- Pt2Cu3 in P42/m: r²SCAN density of states within about 0.4 eV of the Fermi energy 0.589 states/eV per atom
- CuNi3Sn2Sb in Cm, neutral Ni-on-Sn antisite (6-fold site), 35-atom cell: LDA density of states within about 0.4 eV of the Fermi energy 0.590 states/eV per atom
- tetragonal NbIr4Al5 in No. 123, Ge at the Al position (site 3 of 3), 1 of 20 replaced: GGA-PBEsol density of states within about 0.4 eV of the Fermi energy 0.335 states/eV per atom
- hexagonal SrCuP in No. 187: HSE density of states within about 0.4 eV of the Fermi energy 0.108 states/eV per atom
- Ca2Ir4ZnGa3 in P-4m2, Al substituting for Ga (5-fold site), 6.67% Al: LDA density of states within about 0.4 eV of the Fermi energy 0.402 states/eV per atom
- monoclinic PdPtSn in No. 11: LDA density of states within about 0.4 eV of the Fermi energy 0.272 states/eV per atom
- hexagonal Cu11Al in No. 189, Au at the Cu position (site 4 of 4), 1 of 33 replaced: OFR2 (remark: doubtful) density of states within about 0.4 eV of the Fermi energy 0.281 states/eV per atom
- tetragonal Pt5NiP in No. 123, As at the P position, 1 of 4 replaced: r²SCAN (remark: doubtful) density of states within about 0.4 eV of the Fermi energy 0.840 states/eV per atom, spin polarization around the Fermi energy -43.54 %, total spin magnetic moment of the cell 7.17 Bohr magnetons, highest spin moment of any atom 1.134 Bohr magnetons
- trigonal BaAlAsPO8 in No. 156: GGA-PBEsol density of states within about 0.4 eV of the Fermi energy 0.531 states/eV per atom, VRH shear modulus G 36.07 GPa, Young's modulus E in the Hill approximation 93.38 GPa, highest Γ-point phonon frequency of the simulation cell 1006 cm-1, isotropic Poisson ratio (VRH) 0.294, vL (polycrystal) 5.626 km/s
- La4PAsSb2 in P2/m, Te substituting for Sb (site 2 of 2), 1 in 8: r2SCAN+D3(BJ)+SOC density of states within about 0.4 eV of the Fermi energy 0.151 states/eV per atom
- ScTeS in Cmcm: r²SCAN density of states within about 0.4 eV of the Fermi energy 0.266 states/eV per atom
- rhombohedral BaRh2Zn in No. 166, Ag at the Rh position, Ag doping level: 25%: GGA-PBEsol density of states within about 0.4 eV of the Fermi energy 0.599 states/eV per atom
- monoclinic MoWTi4Al6 in No. 8: GGA-PBEsol density of states within about 0.4 eV of the Fermi energy 0.750 states/eV per atom, mixing enthalpy with respect to Amm2 WTi2Al3 and Amm2 MoTi2Al3 -0.081 meV atom⁻¹
- La2Rh3PtP4 in C222, neutral C interstitial, 30-atom cell: vdW-DF2 density of states within about 0.4 eV of the Fermi energy 0.409 states/eV per atom
- hexagonal SrHg3 in No. 194: LDA density of states within about 0.4 eV of the Fermi energy 0.439 states/eV per atom
- rhombohedral Ag3Cu4 in No. 146, neutral Cu-site vacancy (site 1 of 2), 28-atom simulation cell: GGA-PBEsol density of states within about 0.4 eV of the Fermi energy 0.291 states/eV per atom
- cubic Ti6ZnBi in No. 200: HSE density of states within about 0.4 eV of the Fermi energy 1.033 states/eV per atom
- orthorhombic Sr2Pd3ZnSi4 in No. 21, Pb at the Si position (site 3 of 3), 1 of 12 replaced: r²SCAN density of states within about 0.4 eV of the Fermi energy 0.376 states/eV per atom
- FrCrN2 in Fd-3m, neutral Cr vacancy, 32-atom cell: r²SCAN density of states within about 0.4 eV of the Fermi energy 0.185 states/eV per atom
- tetragonal LaPd2O4 in No. 88: HSE density of states within about 0.4 eV of the Fermi energy 0.244 states/eV per atom
- tetragonal PtAgCu2 in No. 139: r²SCAN density of states within about 0.4 eV of the Fermi energy 0.281 states/eV per atom
- tetragonal Zr2Nb2Ta4SiGe3 in No. 107: r²SCAN density of states within about 0.4 eV of the Fermi energy 0.405 states/eV per atom, mixing enthalpy with respect to P4mm ZrNbTa2Ge2 and P4mm ZrNbTa2Si2 -3.921 meV atom⁻¹
- Sc5Sn3 in P63/mcm, Ge substituting for Sn, 8.33% Ge: LDA density of states within about 0.4 eV of the Fermi energy 0.788 states/eV per atom
- tetragonal La3ScPd12 in No. 123, neutral Pd-site vacancy (site 3 of 5), 32-atom simulation cell: r²SCAN density of states within about 0.4 eV of the Fermi energy 0.319 states/eV per atom